Computed values

Q: What does MS-PBEl give for monoclinic BiI3Zn3 (Pm, No. 6)?
A: The hole eff. mass (directional harmonic avg.) is 0.110 m_e.

Q: What does HISS give for triclinic AgAl2CuSe2Te2 (P1, No. 1)?
A: The average volume per atom is 25.9 Å3/atom.

Task: estimate the BEEF-vdW result for monoclinic AsP2SeY4 (P2/m, No. 10) (+0.75% (001) biaxial strain).
Answer: theoretical band gap E_g 0.00 eV

Task: estimate the rev-vdW-DF2 result for orthorhombic NiRuY2Zn (Imm2, No. 44) (remark: doubtful: it includes the strain energy of another functional's geometry).
Answer: heat of formation -0.44 eV per atom

Task: estimate the DFT (r2SCAN) result for tetragonal AlCuSi2Sr (I-4m2, No. 119).
Answer: mass density 4.219 g/cc, mean nearest-neighbor separation 2.624 Å, lattice constant a 4.241 Å, unit-cell edge length c 10.25 Å and mean Sr-site bond distance (CN = 16) 3.281 Å

Q: What does DFT-PBEsol give for WRu2Ni (P4/mmm) (+2% uniaxial strain along [001])?
A: The average volume per atom is 13.2 Å3/atom.

Q: What does PBEsol+SOC give for cubic AuBiPb (F-43m, No. 216)?
A: The lowest zone-center optical phonon frequency (negative if imaginary) is 70.05 cm^-1.

Task: estimate the BEEF-vdW result for KScS2 (P-3m1).
Answer: heat of formation -1.82 eV per atom

Task: estimate the PET-OMat-S+D3(BJ) (machine-learned potential) result for C6N4 (P21/c) (at 1 GPa).
Answer: average volume per atom 14.1 Å3/atom

Q: What does r2SCAN+SOC give for orthorhombic AlAsIn4P4 (Imm2, No. 44)?
A: The heat of formation is -0.43 eV per atom.

Q: What does DFT (LDA) give for rhombohedral CsPt2Se3 (R-3m, No. 166)?
A: The heat of formation is -0.65 eV per atom.

Task: estimate the rVV10 result for MgGeS2 (P63mc).
Answer: lowest zone-center optical phonon frequency (negative if imaginary) 19.59 cm^-1